HSE06 run on tetragonal Sn₅As₄P (I4/mmm), (100) face, 8.0 Å film finished: E_vac − E_F = 4.94 eV
PET-OMAD-S (machine-learned potential) run on Mg4Y3Cu2 (C2/m) (remark: without LO-TO splitting) finished: maximum zone-center phonon frequency (no LO-TO splitting) = 261 cm^-1
PBEsol run on orthorhombic In₅Ga₃P₃As₅ (Pmm2), neutral point defect As_In (next to 2 As and 2 P), 32-atom cell, from the pure elements finished: ΔE_f = 1.65 eV
HSE06 run on rhombohedral KIrSe₂ (R3̄m), (112̄0) face, 9.7 Å film finished: theoretical smallest direct gap = 1.132 eV
r²SCAN run on cubic Co₈N (Fm3̄m) finished: density of states within about 0.2 eV of the Fermi energy = 0.816 states/eV per atom, degree of spin polarisation around E_F = -79.05 %, largest on-site spin moment = 2.054 μ_B
HSE06 run on triclinic Pb₆SbSnS₈ (P1), far pair finished: theoretical energy of the lowest unoccupied state relative to the highest occupied state = 0.000 eV
r²SCAN run on rhombohedral Ga₅Al₂P₇ (R3m) finished: lattice constant a = 3.861 Å, lattice parameter c = 66.20 Å
HSEsol run on monoclinic Sr₂Pd₂Zn₃ (C2/m) finished: density of states within about 0.2 eV of the Fermi energy = 0.364 states/eV per atom
HSE06 run on cubic CrAsSe (P2₁3), neutral point defect Hᵢ, 24-atom cell finished: theoretical maximum gap around the Fermi energy = 1.203 eV, theoretical energy of the lowest unoccupied state relative to the highest occupied state = 1.203 eV, total spin magnetic moment of the cell = 23 μ_B
HISS run on orthorhombic NiTeO₄ (Imma), (110) face, 8.5 Å film (remark: not the ground state) finished: magnetization M = 0.17 μB per atom
LDA run on orthorhombic Si₃C₄ (Imm2) finished: density of states within about 0.4 eV of the Fermi energy = 0.109 states/eV per atom
PET-OMat-S (machine-learned potential) run on monoclinic Sr₆AuN (C2/m), neutral point defect Va_Sr (9-fold site), 32-atom cell, from the pure elements finished: ΔE_f = 0.96 eV